DFT results

Crystal	Symmetry	Case	Functional	Cubic anharmonicity of the forces at classical thermal amplitudes as a percentage of the harmonic term	Γ_4ph as a percentage of Γ_total for heat-carrying phonons	Percentage of lattice thermal conductivity from wave-like tunnelling
α-boron	R3̄m, #166	at 300 K	r2SCAN meta-GGA	12	1	0.00